- LiCa$_{3}$Si$_{2}$N$_{5}$ (C2/c): r2SCAN energy of formation -1.3 eV per atom
- hexagonal WSi$_{2}$ (P6$_{2}$22): HSE06 energy of formation -0.3 eV per atom [lab value: WSi2 (I4/mmm): formation enthalpy = -22.4 kcal/mol, or -0.324 eV/atom (298 K)]
- Sr3CdO4 (Pm-3m): HSE06 energy of formation -2.3 eV per atom
- Lu2Se (P63/mmc): r2SCAN energy of formation -1.2 eV per atom
- NaCa$_{2}$N (R3m): r2SCAN energy of formation -0.7 eV per atom
- K$_{2}$BaO$_{2}$ (P-3m1): r²SCAN+rVV10 energy of formation -1.8 eV per atom
- Sc$_{5}$Pt$_{2}$Pb (I4/mcm), no spin: r2SCAN energy of formation -0.9 eV per atom
- PtVO$_{3}$ (P-1): r²SCAN+U energy of formation -1.5 eV per atom
- Ra$_{2}$Ge (Pnma): HSE06 energy of formation -0.4 eV per atom
- Mo$_{3}$Ir (Pm-3n): r2SCAN energy of formation -0.1 eV per atom
- SiPN3 (P21): r2SCAN energy of formation -0.8 eV per atom
- LiBaScS$_{3}$ (Cmcm): r2SCAN energy of formation -2.2 eV per atom
- NiAsO3 (P21/c): r²SCAN+U energy of formation -1.3 eV per atom
- Y6SbO12 (R-3): r2SCAN energy of formation -3.4 eV per atom
- CuMg$_{2}$InS$_{4}$ (I-42m): r²SCAN+rVV10 energy of formation -1.1 eV per atom
- Ca$_{2}$SnS$_{4}$ (Pnma): HSE06 energy of formation -1.5 eV per atom
- InGaTe (P3m1): HSE06 energy of formation -0.2 eV per atom
- Ti$_{5}$NbC$_{5}$ (C2/m): r²SCAN+rVV10 energy of formation -0.9 eV per atom
- CuInSnSe4 (I-4): r2SCAN energy of formation -0.5 eV per atom
- BaCuO$_{2}$ (Cmcm): r²SCAN+U energy of formation -1.9 eV per atom
- KNi$_{2}$In$_{9}$ (P6/mmm): r2SCAN energy of formation -0.2 eV per atom
- BaCu$_{3}$Se$_{3}$ (Immm): r2SCAN energy of formation -0.8 eV per atom
- B6As (R-3m): r²SCAN+rVV10 energy of formation -0.2 eV per atom
- SrPd4Si2 (P42/mnm): r2SCAN energy of formation -0.7 eV per atom
- HgSiSb2 (I-42d): r²SCAN+rVV10 energy of formation 0.1 eV per atom
- CaCd$_{2}$Se$_{3}$ (Cc): r2SCAN energy of formation -1.2 eV per atom
- Cu$_{2}$B$_{2}$Se$_{3}$S (C2): r²SCANh energy of formation -0.3 eV per atom
- CaSn$_{2}$O$_{5}$ (Cmcm): r2SCAN energy of formation -2.2 eV per atom
- Y$_{2}$MoO$_{6}$ (C2/c): HSE06 energy of formation -3.0 eV per atom
- Ca3Re4Ge4 (I-43m): PBEsol energy of formation -0.1 eV per atom
- SnV$_{6}$O$_{12}$ (R-3): r2SCAN energy of formation -2.5 eV per atom
- PrBO$_{3}$ (Pnma): r2SCAN energy of formation -3.3 eV per atom